Compound, System, Theory, Remark, Molecular adsorption energy (negative if bound) [eV]
OH-terminated amorphous SiO2 (4.1 OH nm⁻²), "MoCl5 adsorbed on a full inhibitor layer of butanoic acid (bound by nPrCOOH + OH* → C4H7O2* + H2O; 3.4 per nm²), 1.45 nm² periodic slab model", r2SCAN+rVV10, not checked against measurements; one patch of a glass that a learned potential made; the slab has a lower form, -1.27
a-Si3N4 with 4.3 NH2/nm² and 4.3 NH/nm², "MoO2Cl2 adsorbed on a full inhibitor layer of phenol (bound by phenol → C6H5O* + H*; 1.7 per nm²), less one molecule per cell,, 1.16 nm² periodic slab model", r2SCAN+rVV10, not checked against measurements; one patch of a glass that a learned potential made; the slab has a lower form, -1.45
"W (110), bare", "tricarbonyl(trimethylenemethane)ruthenium adsorbed on a full inhibitor layer of butanal (bound by butanal → C4H7O* + ½ H2; 4.0 per nm²), less one molecule per cell,, 1.48 nm² periodic slab model", r2SCAN+rVV10, not checked against measurements; it binds more strongly between the inhibitors, -0.91